First-principles data

compound & symmetry & case & method & result \\
\hline
Bi$_{2}$Pt$_{2}$LaBa & P$\bar{3}$m1 & on the lattice of BaLaNi2Bi2 & SevenNet-0 (machine-learned potential) & lowest zone-center optical phonon frequency (negative if imaginary) 37.67 cm-1 \\
Ni3Cu2Ga & P2/m & - & BEEF-vdW & mean atomic volume 11.8 Å3/atom \\
Si$_{4}$GeSn$_{3}$ & Pmm2 & - & HSE06 & computed VBM–CBM gap 0.36 eV \\
Sc$_{2}$LaCs$_{3}$S$_{6}$ & Cm & - & PBEsol & orientationally averaged electronic relative permittivity ε$_{r}$,∞ 5.715; long-wavelength index of refraction (isotropic average) 2.391 \\